Simulation summary

We ran DFT-r2SCAN on monoclinic In₃₂IrS₃₁ (Cm) and found that its bulk modulus is 29 GPa. When orthorhombic LaMgNi₂ (Pnma) is calculated with DFT-r2SCAN, the bulk modulus is 71 GPa. We ran r²SCAN+U on tetragonal Li₂₄Mn₃GeCl₃₂ (I4/mmm) and found that its bulk modulus is 30 GPa. We ran DFT-r2SCAN on orthorhombic Y₃Ge₅ and found that its bulk modulus is 78 GPa. When hexagonal CaTl₂ (P6₃/mmc) is calculated with r²SCAN+rVV10, the bulk modulus is 40 GPa. We ran DFT-r2SCAN on BaMgO2 (Pnma) and found that its bulk modulus is 76 GPa. When rhombohedral Sc₂CO (R3̄m) is calculated with DFT-r2SCAN, the bulk modulus is 173 GPa. When MnFeGa2 (I4/mmm) is calculated with DFT-r2SCAN, the bulk modulus is 121 GPa. When rhombohedral Li₂₄Nb₇VO₃₂ (R3m) is calculated with DFT-r2SCAN, the bulk modulus is 103 GPa. We ran r²SCAN+U on triclinic Cu₂₀GeO₁₂(AsO₄)₇ (P1) and found that its bulk modulus is 94 GPa. We ran r²SCAN+rVV10 on rhombohedral Cu₃ScSe₃ (R3̄) and found that its bulk modulus is 75 GPa. We ran r²SCAN+rVV10 on CuSb3 (R-3m) and found that its bulk modulus is 76 GPa.